Calculated properties

1. decomposition of chemisorbed or physisorbed AlH(CH$_3$) to surface-bound Al(CH$_3$) and H on Al/Ru-terminated RuAl(110): rev-vdW-DF2 Al-H distance in the transition state (breaking bond) 2.50 Å, magnitude of the transition state's imaginary frequency (rigid slab) 385 cm-1, net Bader charge on the adsorbate in the transition state 0.87 e, zero-point correction to the forward barrier -0.05 eV